Simulation summary

| Crystal | Space group | Theory | Result | measured |
|---|---|---|---|---|
| rhombohedral BiSb3Te6 | #166 | r²SCAN+rVV10 | hole eff. mass (ab plane) 0.11 m_e; effective hole mass along the crystallographic c axis 0.30 m_e | - |
| BiP5O14 | Pnma | DFT-r2SCAN | hole effective mass along a 6.9 m_e; hole effective mass along [010] 15 m_e; effective hole mass along the crystallographic c axis 22 m_e | - |
| monoclinic WNaCl6 | #15 | r²SCAN+U+rVV10 | hole effective mass along [010] 4.9 m_e; effective hole mass along the crystallographic c axis 6.6 m_e; hole effective mass along a 12 m_e | - |
| tetragonal NbScSi2O8 | #119 | DFT-r2SCAN | hole eff. mass (ab plane) 1.9 m_e; effective hole mass along the crystallographic c axis 6.2 m_e | - |
| orthorhombic MnY3O6 | #36 | r²SCAN+U | hole effective mass along a 4.7 m_e; hole effective mass along [010] 8.3 m_e; effective hole mass along the crystallographic c axis 16 m_e | - |
| orthorhombic PuU2O6 | #71 | r²SCAN+U | hole effective mass along [010] 3.2 m_e; effective hole mass along the crystallographic c axis 6.0 m_e; hole effective mass along a 9.9 m_e | - |
| triclinic C8H15N3S | #2 | r²SCAN+rVV10 | effective mass of holes at 17° to the ac-plane normal 1.1 m_e; hole mass 16° off the a-axis 5.0 m_e | - |
| 8H-SiC | - | DFT-r2SCAN | hole eff. mass (ab plane) 1.1 m_e; effective hole mass along the crystallographic c axis 1.3 m_e | SiC (4H, P63mc): hole mass 0.66 m_e (in the basal plane, uppermost valence band, optically detected cyclotron resonance); SiC (6H, P63mc): hole mass 1.85 m_e (along c) |
| triclinic C9H6N2OS2 | #2 | r²SCAN+rVV10 | hole mass 10° off the a-axis 4.8 m_e; mh* (18° from c*) 7.7 m_e; effective mass of holes at 15° to the b-axis 16 m_e | - |
| La2Si4CN6 | Pnma | DFT-r2SCAN | hole effective mass along [010] 1.3 m_e; hole effective mass along a 2.2 m_e; effective hole mass along the crystallographic c axis 3.0 m_e | - |
| triclinic AuCsI6 | #2 | r²SCAN+rVV10 | effective mass of holes at 16° to the ac-plane normal 0.88 m_e; hole mass mh at 20 degrees from [1−11] 1.7 m_e; hole mass mh at 7 degrees from [10−1] 3.9 m_e | - |
| monoclinic Y2OI3 | #12 | r²SCAN+rVV10 | hole effective mass along [010] 2.3 m_e; hole mass 2° off the c-axis 22 m_e | - |
| ilmenite SnMgO3 | - | DFT-r2SCAN | hole eff. mass (ab plane) 2.5 m_e; effective hole mass along the crystallographic c axis 3.3 m_e | - |
| monoclinic TiCaSi2O7 | #5 | DFT-r2SCAN | hole mass mh at 6 degrees from [10−1] 1.6 m_e; hole mass mh at 16 degrees from [101] 4.6 m_e; hole effective mass along [010] 7.7 m_e | - |
| triclinic ScNaBr3 | #2 | r²SCAN+rVV10 | effective mass of holes at 6° to the ac-plane normal 4.7 m_e; hole mass 7° off the c-axis 15 m_e | - |
| trigonal VNpBaO6 | #149 | DFT-r2SCAN | hole eff. mass (ab plane) 1.9 m_e; effective hole mass along the crystallographic c axis 6.6 m_e | - |
| trigonal TmBaCsCl6 | #163 | r²SCAN+rVV10 | hole eff. mass (ab plane) 18 m_e; effective hole mass along the crystallographic c axis 9.3 m_e | - |
| orthorhombic ZnSmCsTe3 | #63 | r²SCAN+rVV10 | hole effective mass along a 0.18 m_e; effective hole mass along the crystallographic c axis 1.7 m_e; hole effective mass along [010] 2.2 m_e | - |
| Tl2BaPaCl8 | Pmmm | r²SCAN+rVV10 | hole effective mass along a 16 m_e | - |
| orthorhombic RbF·H2O | #62 | DFT-r2SCAN | hole effective mass along [010] 10 m_e; effective hole mass along the crystallographic c axis 28 m_e; hole effective mass along a 28 m_e | - |
| double perovskite MnCoY2O6 | - | r²SCAN+U | hole mass 16° off the c-axis 2.8 m_e; hole effective mass along [010] 3.6 m_e; hole effective mass mh* at 16° from the (100) normal 4.0 m_e | - |
| orthorhombic Y3La5O12 | #24 | DFT-r2SCAN | effective hole mass along the crystallographic c axis 1.9 m_e; hole effective mass along [010] 2.8 m_e; hole effective mass along a 3.1 m_e | - |
| BiO2 | Pmc21 | DFT-r2SCAN | effective hole mass along the crystallographic c axis 2.0 m_e; hole effective mass along a 3.0 m_e | - |
| tetragonal SnNa2GeO5 | #129 | DFT-r2SCAN | hole eff. mass (ab plane) 23 m_e; effective hole mass along the crystallographic c axis 14 m_e | - |